{"compound": "C17H18O2", "space_group": "P21", "method": "r2SCAN+rVV10", "density-of-states mass of conduction electrons [m0]": 7.3, "electron effective density of states (Nc) at 300 K [cm⁻³]": 4.9e+20, "splitting between the lowest and second-lowest conduction bands [eV]": 0.00, "density-of-states mass m_d* for holes [m0]": 20, "effective density of states for holes at T = 300 K [cm⁻³]": 2.2e+21, "splitting of the top two valence bands [eV]": 0.00}